Calculated properties

Calculations on the ionizing electron–TaCl4(OH) collision in the gas phase that yields the TaCl4 cation, a neutral OH fragment and 2 free electrons with CCSD(T)//ωB97X-D3(BJ) (remark: not checked against measurements) yield a thermochemical threshold energy at 0 K of 11.52 eV.
With CCSD(T)//ωB97X-D3(BJ), we obtain for the gas-phase ion-pair formation e⁻ + Ta(NEt)F3 → Ta(NEt)F2⁺ + F⁻ + e⁻ (remark: not checked against measurements) a thermochemical threshold energy at 0 K of 11.07 eV.